PbSnPCl [R3m], Se_P, 1 of 7 replaced / PBEsol / energy of substitution: -0.48 eV
LaCu2In [Fm-3m], Pt substituting for Cu, 1 in 16 / PET-MAD-S 1.6 (machine-learned potential) / energy of substitution: -1.10 eV
ordered Hf0.25Ti0.75O2 [Immm], Bi_Ti (site 2 of 2), 1 of 9 replaced / PBEsol / energy of substitution: 7.11 eV
LiVO2 [P4/mmm], Mg substituting for Li, 1 in 8 / PBEsol / energy of substitution: -0.04 eV
MgRh6P4 [P-6m2], As_P (9-fold site), 1 of 12 replaced / PBEsol / energy of substitution: 0.96 eV
LiGaS2 [R3m], Pb_Li, 1 of 7 replaced / MACE-MPA-0+D3(BJ) (machine-learned potential) / energy of substitution: 2.43 eV
GaAl3N4 [Cm], Si substituting for Ga (site 1 of 2), 1 in 4 / r²SCAN / energy of substitution: 1.50 eV
Ge-IV, Si_Ge, 1 of 32 replaced / PET-OMAD-S (machine-learned potential) / energy of substitution: 0.17 eV
ordered W0.5Mo0.5Pt [Pmm2], Cr_Mo, 1 of 8 replaced / r²SCAN / energy of substitution: 0.67 eV
Ag5HgSn2 [Pm], Cd_Sn (site 1 of 2), 1 of 8 replaced / PET-MAD-S 1.6 (machine-learned potential) / energy of substitution: -0.39 eV
CsHgSb [P63/mmc], Te substituting for Sb, 1 in 8 / WC / energy of substitution: -0.42 eV
rock-salt NaF, Li_Na, 1 of 16 replaced / PBEsol / energy of substitution: -0.18 eV
In3GaTeSe3 [P3m1], Al substituting for Ga, 1 in 4 / PBE+D3(BJ) (remark: doubtful) / energy of substitution: -0.19 eV
corundum-type In2O3 [R-3c], Ce_In, 1 of 12 replaced / PBEsol (remark: doubtful) / energy of substitution: -4.14 eV
ordered GaTe0.25Se0.75 [P3m1], Cl_Se (site 2 of 3), 1 of 12 replaced / PBE+D3(BJ) (remark: doubtful) / energy of substitution: 0.55 eV
In2Al3As5 [Cm], Sn substituting for As (site 2 of 3), 1 in 15 / PET-MAD-S 1.6 (machine-learned potential) / energy of substitution: 2.09 eV